Computed values

When tetragonal CuPd₂Fe [No. 139] (spins up-down-up-down) is calculated with r²SCAN+SOC, the largest atomic spin magnetic moment is 3.428 μ_B, the magnitude of the largest atomic orbital magnetic moment is 0.059 μ_B and the ΔE vs. the FM-start solution is 169.1 meV per Fe atom.

We ran PBEsol on cubic CoTi [No. 221] (-3.6% uniaxial strain along [111]) (remark: doubtful) and found that its largest atomic spin magnetic moment is 0.647 μ_B.

When monoclinic VNbTi₂O₈ [No. 10] (+1.5% biaxial strain in the (001) plane, other dimensions held) is calculated with HSE06, the largest atomic spin magnetic moment is 1.829 μ_B.

When CsTlRuBr6 [P4/nmm] is calculated with HSE06, the largest atomic spin magnetic moment is 1.656 μ_B.